When an O atom (bonded to 1 In, 1 Ga and 1 Zn at 1.84 to 2.08 Å) in amorphous InGaZnO4 of low density (5.24 g/cm³) (defect-free, quenched sample 8) is calculated with r²SCAN with semicore states (remark: such values missed their lab check; a learned potential made the glass), the oxygen-17 quadrupolar coupling C_Q is 5.28 MHz. When an O atom (bonded to 2 In, 1 Ga and 1 Zn at 1.97 to 2.21 Å) in amorphous In-Ga-Zn-O (In:Ga:Zn = 2:2:1) (non-defective cell, melt-quench realization 3) is calculated with HSE06 on r²SCAN geometries (remark: such values missed their lab check; a learned potential made the glass), the oxygen-17 quadrupolar coupling C_Q is 1.84 MHz.